Calculated properties

PBEsol+DMFT gives VS2 (P42/mnm) a theoretical band gap of 0.00 eV.
DFT (PBEsol) predicts that KNa2AsO4 (No. 121) has a theoretical band gap of 3.64 eV.
hybrid DFT (HSE06) predicts that Ba3HfTiMnO9 (No. 156) has a theoretical band gap of 3.25 eV.
hybrid DFT (HSE06) predicts that HgSiS (No. 31) has a theoretical band gap of 0.00 eV.
HISS+SOC gives the (11-20) surface plane of BaHfAu2Ga2 (No. 187) (6.7 Å film) a theoretical band gap of 0.00 eV.
HISS predicts that the (100) surface plane of BeCdSe2 (No. 33) (6.7 Å film) has a theoretical band gap of 3.40 eV.
hybrid DFT (HSE06) gives Sn4PbSe5S (No. 12) a theoretical band gap of 0.00 eV.
DFT (PBEsol) gives the (001) surface plane of Cs2Po5 (No. 12) (5.3 Å film) a theoretical band gap of 0.61 eV.